Simulation summary

At the DFT-PBEsol level, ordered In$_{0.5}$Ga$_{0.5}$P (space group P$\bar{4}$m2, #115) (4 + 4 superlattice) shows a calculated bandgap energy of 0.9 eV. Experimentally, In0.5Ga0.5P (phase not stated) has a band gap of 1.83 eV (p-type layer in tandem cell). At the DFT-HSE06 level, F$_{6}$NaRb$_{2}$Tl (space group R$\bar{3}$, #148) (-1.5% biaxial strain in the (0001) plane) shows a calculated bandgap energy of 5.7 eV.